* stannous fluoride [P41212], +2% biaxial strain in the (110) plane, other dimensions held: PBEsol0 theoretical min. direct gap 5.521 eV
* LaScBi2O6 [R3]: GW (G0W0@PBE) theoretical min. direct gap 4.054 eV